InZnAgSe3 in Cm
functional: HSE06 hybrid DFT
remark: or more
HSE06 hole effective mass along the heaviest direction: 50 m_0